First-principles data

With r²SCAN, we obtain for orthorhombic Ba2Si (dibarium silicide) (Pnma) an effective mass of holes in the b direction of 0.21 m₀, a mh* along a of 1.1 m₀ and a mh* (∥ c) of 1.2 m₀.
With r²SCAN, we obtain for monoclinic KAgF5 (C2/m) (remark: metallic, and in good metals electrons carry most of the heat) a B/G of 1.64, a vl of 3.59 km s⁻¹, a shear-wave speed cs of 2.08 km s⁻¹, an average sound velocity of 2.31 km s⁻¹, a Debye temperature θD of 280 K and a minimum phonon thermal conductivity of 0.72 W/m-K.
With r²SCAN, we obtain for rhombohedral W7Cr (R-3m) a W 5d projected DOS at the Fermi level (states/eV per W atom) of 0.32 and a Cr 3d projected DOS at the Fermi level (states/eV per Cr atom) of 0.72.
With r²SCAN, we obtain for rhombohedral La2Pt6InB (R-3m) an occupation n_5d per La atom of 2.0, an occupied La 5d band centre relative to EF of -3.30 eV, an occupation n_4f per La atom of 0.2, an occupied La 4f band centre relative to EF of -2.78 eV, an occupation n_5d per Pt atom of 8.9 and an occupied Pt 5d band centre relative to EF of -3.65 eV.
Calculations on tetragonal YScNi2 (P4/mmm) with r²SCAN yield a g(EF) of 0.66 per eV per atom.
With r²SCAN, we obtain for hexagonal ScIrZn (P-62m) a bulk resistivity times mean free path along the axis where the product is largest of 19.7 ×10⁻¹⁶ Ω m².
With r²SCAN, we obtain for monoclinic Y2Ir2Al (C2/c) an unscreened free-carrier plasma energy ħω_p of 2.39 eV, a minimum unscreened plasma energy over polarizations of 1.70 eV, a lowest plasmon excitation energy of 14.23 eV, a negative of the ratio of the real to the imaginary part of the permittivity at 633 nm of 0.03, a solar absorptance αs (opaque) of 46 % and a VLT (10 nm film) of 31 %.
With r2SCAN+rVV10 shifted to the HSE06 gap, we obtain for tetragonal KNa2MnS4 (I-42m) an ordinary-ray index of refraction at a wavelength of 589 nm of 3.15 and an index of refraction for c-polarized light (589 nm) of 2.98.
Calculations on tetragonal CePa8 (I4/mmm) with r²SCAN yield a real part of the dielectric function at 633 nm of -16 and an imaginary dielectric function ε2(633 nm) of 40.
With r²SCAN, we obtain for orthorhombic MgCuZn (Imma) a perceptual lightness L* of 87, a CIELAB a* of 1, a CIE 1976 b* coordinate of 7 and a CIE 1976 a,b chroma of 7.
With r²SCAN, we obtain for Y3FeAl3Ge2 (P-62m) a mean atoms-in-molecules (AIM) basin volume for Y of 15.7 Å3, a mean atoms-in-molecules (AIM) basin volume for Fe of 24.1 Å3, a mean atoms-in-molecules (AIM) basin volume for Al of 14.8 Å3 and a mean atoms-in-molecules (AIM) basin volume for Ge of 29.9 Å3.
Calculations on orthorhombic Hf2Ni2Si3 (Cmcm) with r²SCAN yield a σ_abs/V for a small spherical nanoparticle in water at λ = 400–700 nm of 13 μm²/μm³ and a σ_abs/V for a small spherical nanoparticle in water at λ = 700–1350 nm of 4.3 μm²/μm³.
Calculations on orthorhombic BaLa2VO5 (Immm) with r2SCAN+U yield a La quadrupolar coupling constant CQ (absolute value) of 71.7 MHz, a highest zero-field quadrupole resonance frequency of the La nuclei of 15.3 MHz, a vanadium electric field gradient (Vzz) of -7.49 ×10²¹ V/m², a quadrupole asymmetry parameter for vanadium of 0.05, a V quadrupolar coupling constant CQ (absolute value) of 9.41 MHz and a highest zero-field quadrupole resonance frequency of the V nuclei of 2.02 MHz.
Calculations on triclinic C28H20Br2HgN8O2 (P-1) with r2SCAN+rVV10 yield a Br quadrupolar coupling constant CQ (absolute value) of 181 MHz and a highest zero-field quadrupole resonance frequency of the Br nuclei of 97.6 MHz.
With r2SCAN+U+rVV10, we obtain for monoclinic CrN6H18I7 (C2/m) a net spin moment of 0.1 μB per atom.
With r²SCAN, we obtain for orthorhombic TiPd3Sn (Cmcm) a mean atoms-in-molecules (AIM) basin volume for Ti of 10.1 Å3, a mean atoms-in-molecules (AIM) basin volume for Pd of 17.8 Å3 and a mean atoms-in-molecules (AIM) basin volume for Sn of 16.7 Å3.
With r²SCAN, we obtain for tetragonal La2Ir5AlB2 (P4/mbm) a σ_abs/V for a small spherical nanoparticle in water at λ = 400–700 nm of 12 μm²/μm³ and a σ_abs/V for a small spherical nanoparticle in water at λ = 700–1350 nm of 5.9 μm²/μm³.
Calculations on trigonal CsNiInCl6 (P312) with r2SCAN+U+rVV10 yield a formation enthalpy of -1.5 eV per atom.
With r²SCAN, we obtain for tetragonal Y5RuIn4 (P4/mmm) an occupation n_4d per Y atom of 2.1, an occupied Y 4d band centre relative to EF of -1.91 eV, an occupation n_4d per Ru atom of 7.5, an occupied Ru 4d band centre relative to EF of -1.84 eV, an occupation n_5s per In atom of 1.2 and an occupied In 5s band centre relative to EF of -5.80 eV.
Calculations on monoclinic K3PmSm2O6 (C2/m) with r²SCAN yield an effective mass of electrons at an angle of 13° to the crystallographic a axis of 0.70 m₀ and a me* perpendicular to that axis of 0.69 m₀.
Calculations on rhombohedral NaLi2NpI6 (R3) with r2SCAN+rVV10 yield a first-neighbor distance r(Li–I) of 2.96 Å, a first-neighbor distance r(Na–I) of 3.11 Å and a first-neighbor distance r(Np–I) of 3.11 Å.
Calculations on cubic Ti6PtGa (Pm-3) with r²SCAN yield a saturation magnetic polarisation Js of 0.060 T and a degree of spin polarisation at the Fermi energy of 3 %.
Calculations on rhombohedral Pu6VO12 (R-3) with r²SCAN yield a net spin moment of 1.5 μB per atom.
Calculations on monoclinic C12H14I2N2 (P21/c) with r2SCAN + SOC yield a hole-band spin splitting of 0.00 meV, a valence-band spin-splitting coefficient α of 0.00 eV Å, a spin splitting of the conduction band of 0.00 meV and a linear spin-splitting coefficient of the conduction band of 0.00 eV Å.
With r²SCAN, we obtain for CsAu(SeO4)2 (C2/m) a cesium electric field gradient (Vzz) of 9.59 ×10²¹ V/m², a quadrupole asymmetry parameter for cesium of 0.01, a Cs quadrupolar coupling constant CQ (absolute value) of 0.795 MHz, a highest zero-field quadrupole resonance frequency of the Cs nuclei of 0.170 MHz, a selenium electric field gradient (Vzz) of -12.1 ×10²¹ V/m² and a quadrupole asymmetry parameter for selenium of 0.46.
With r2SCAN+rVV10, we obtain for rhombohedral CsAcSe2 (R-3m) a first-neighbor distance r(Ac–Se) of 3.13 Å and a first-neighbor distance r(Cs–Se) of 3.66 Å.
With r²SCAN, we obtain for CaCu3Zn2 (P6/mmm) a hyperbolic spectral bandwidth Δ(ħω) of 0.00 eV and a mean ε2 over 800–2500 nm (interband only, no Drude term) of 34.
With r²SCAN, we obtain for monoclinic Nb2SnC (niobium tin carbide) (C2/m) an average partial charge on niobium by Bader partitioning of 1.25 e, an average partial charge on tin by Bader partitioning of -0.60 e and an average partial charge on carbon by Bader partitioning of -1.90 e.
With r²SCAN, we obtain for tetragonal Na2Mn2OSe2 (I4/mmm) a mean atoms-in-molecules (AIM) basin volume for Na of 9.3 Å3, a mean atoms-in-molecules (AIM) basin volume for Mn of 11.3 Å3, a mean atoms-in-molecules (AIM) basin volume for O of 13.0 Å3 and a mean atoms-in-molecules (AIM) basin volume for Se of 37.2 Å3.
Calculations on tetragonal LaCuAl2Si (I4mm) with r²SCAN yield a shear modulus μ of 61.9 GPa, an elastic modulus of 152 GPa, a ν of 0.23, a mass density of 5.07 g/cm³, a modulus of hydrostatic compression of 94.2 GPa and a universal anisotropy factor AU of 0.27.
With r²SCAN, we obtain for ScCoNiSi2 (I-4m2) a dip position in the reflection spectrum of 520 nm and a R at the reflectance dip of 37 %.
Calculations on orthorhombic CeRuGeH2 (Cmcm) with r²SCAN yield a formation enthalpy of -0.6 eV per atom.